First-principles data

- Heusler GaFeCo2: HSE06 net magnetic moment 1.46 μB/atom; vs experiment: saturation moment per atom = 1.29 μB (at 4.2 or 5 K)
- K2Fe2AlGaH12 (C2), +1.5% biaxial strain in the (001) plane: r2SCAN lattice constant a 12.66 Å, lattice constant b 7.552 Å, lattice constant c 4.274 Å, density 2.600 g/cm³, mean distance to the nearest neighbour 1.707 Å, shortest distance from Al to its first shell of neighbours 1.792 Å
- epsilon-SnCu3 (Pmmn), +4.5% shear strain between [010] and [100]: LDA density of states within about 0.2 eV of the Fermi level 0.261 states/eV per atom
- NiWO4 (P2/c), -1% biaxial strain in the (010) plane: r2SCAN net magnetic moment 0.33 μB/atom